Calculated properties

crystal	symmetry	case	theory	remark	result	observed
intermetallic BaMgZn₂	R3m	-	HSE	-	heat of formation -0.1 eV per atom	-
barium uranium chromium oxide Ba₂UCrO₆	Fm3̄m	-	PET-OMat-S (machine-learned potential)	-	polycrystalline P-wave velocity 5.584 km/s; polycrystalline shear wave velocity 3.178 km/s; Debye temperature from elastic constants 427.4 K	-
rhenium iron germanide ReFe₆Ge₆	P6/mmm	-	r²SCAN	-	magnetization M 1.1 Bohr magnetons per atom	-
ThCuPO	P4/nmm	-2% (110) biaxial strain	MACE-MPA-0 (machine-learned potential)	-	cell volume per atom 15 Å3/atom	-
LaNd2SnO	P4/mmm	-2% biaxial strain in the (001) plane	HSE	-	spin polarization around the Fermi energy 36.60 %; maximum site-projected spin moment 3.107 μ_B; average in-plane stress (σxx + σyy)/2 (tensile > 0) -2.730 GPa	-
LuAg4	I4/m	-	r²SCAN	-	density of states within about 0.2 eV of the Fermi energy 0.308 states/eV per atom; Hill-averaged shear modulus GH 33.83 GPa; VRH-averaged elastic modulus E 91.00 GPa; elastic stiffness constant C11 128.6 GPa; elastic stiffness constant C12 75.51 GPa; elastic stiffness constant C13 88.74 GPa	-
rhombohedral tetraaluminium tricarbide	-	-	GGA-PBEsol	-	heat of formation -0.1 eV per atom	formation enthalpy = -51.6 kcal/mol, or -0.32 eV/atom (298 K)
cesium nickel fluoride Cs₂NiF₅	P4/mmm	-	r²SCAN	-	Debye temperature from elastic constants 229.5 K	-
strontium indium oxide Sr₃In₂O₆	I4/mmm	-	TM	-	cell volume per atom 16 Å3/atom	-
gold nickel antimonide Au₅NiSb	P4/mmm	lattice parameters set to Au₅NiAs values	HSE	-	calculated Eg 0.0 eV	-
C₁₄H₄Se₁₂	P1̄	-	r²SCAN+D3(BJ)	-	cell volume per atom 17 Å3/atom	-
C₁₀H₄N₂S₂	P2₁/c	+1% (010) biaxial strain	r²SCAN+rVV10	-	electron effective mass 2.36 m₀	-
Li₂InBS₄	Aem2	-	r²SCAN	-	heat of formation -1.0 eV per atom	-
Y2Co4Si3P	P4mm	-	PET-OMat-S (machine-learned potential)	-	cell volume per atom 14 Å3/atom	-
iron cobalt nickel boride Fe₂CoNiB₄	Amm2	+1% (010) biaxial strain	PET-OMat-S (machine-learned potential)	-	cell volume per atom 8 Å3/atom	-
rock-salt YSb	Fm-3m	-	GGA-PBEsol	-	isotropic Poisson ratio (VRH) 0.258; polycrystalline P-wave velocity 4.352 km/s; polycrystalline shear wave velocity 2.484 km/s; Debye temperature from elastic constants 268.7 K	-
vanadium germanide V₇Ge	Pm3̄	-	r²SCAN+rVV10	-	density of states within about 0.2 eV of the Fermi energy 0.862 states/eV per atom	-
HgZn₅Se₄Te₂	P31m	-	SevenNet-l3i5 (machine-learned potential)	-	Hill-averaged shear modulus GH 18.59 GPa; VRH-averaged elastic modulus E 49.57 GPa; elastic stiffness constant C11 74.30 GPa; elastic stiffness constant C12 40.21 GPa; elastic stiffness constant C13 31.02 GPa; elastic stiffness constant C33 92.46 GPa	-
intermetallic SrRuCuZn	R3m	-	HSE	doubtful	average band velocity magnitude at EF 5.503 10⁵ m/s	-
cubic titanium trialuminide	-	+1.5% (001) biaxial strain	rSCAN	-	calculated Eg 0.0 eV	unstrained TiAl3 (phase not stated): band gap = 0 eV (metallic, no gap)
intermetallic V₂MoNi	P4/mmm	at 6 gigapascals	WC	-	density of states within about 0.2 eV of the Fermi energy 1.257 states/eV per atom; average band velocity magnitude at EF 2.453 10⁵ m/s	-
PtSbS	P2₁3	at 6 gigapascals	GGA-PBEsol	-	reflectance at 589 nm 40.96 %; extinction coefficient k at 193 nm 2.210	-
silver tetrathioarsenate (Ag₃AsS₄)	Pmn2₁	at 2 gigapascals	r²SCAN	-	mh* (harmonic average over directions) 1.325 m₀	-
Cs₂TeCl₂Br₄	I4/mmm	-	PET-OMat-S+D3(BJ) (machine-learned potential)	-	elastic stiffness constant C44 8.30 GPa; isotropic Poisson ratio (VRH) 0.260; polycrystalline P-wave velocity 2.305 km/s; polycrystalline shear wave velocity 1.314 km/s; Debye temperature from elastic constants 132.3 K	-